Calculations on MoCl5(ads) on Si-precovered Mo(110) with an Si areal density of 10.7 × 10^14 cm⁻² (1.12 nm² of surface per periodic cell) with r²SCAN+rVV10//rev-vdW-DF2 (remark: the same calculation in rev-vdW-DF2 missed its lab check on clean surfaces; an adsorbed state may be short-lived; it may split as it lands) yield an adsorption energy, with more negative values meaning stronger binding of -3.56 eV and an adsorption energy difference from the bare surface (positive if weaker) of 3.39 eV. With optB88-vdW//rev-vdW-DF2, we obtain for N2H4 adsorbed on Ru(10-15) (remark: the same calculation in rev-vdW-DF2 missed its lab check) an adsorption energy, with more negative values meaning stronger binding of -2.00 eV and a ΔEf [NH3(g)/H2(g) reference] of -0.12 eV. With r²SCAN+rVV10, we obtain for ZrCl4 on bare La2O3(0001) in its hexagonal polymorph (intact molecule, surface coverage 0.83 nm^-2) (remark: not checked against measurements) an Ead (negative values indicate attraction to the surface) of -2.88 eV. With RPBE-D3//r²SCAN+rVV10, we obtain for H2Se/hydroxylated m-HfO2(-111), OH density 2.3 nm⁻² terminal and 2.3 nm⁻² bridging (intact molecule, surface coverage 0.76 nm^-2) (remark: not checked against measurements; at best metastable, as a reacted form is lower in r2SCAN+rVV10) an Ead (negative values indicate attraction to the surface) of -0.61 eV.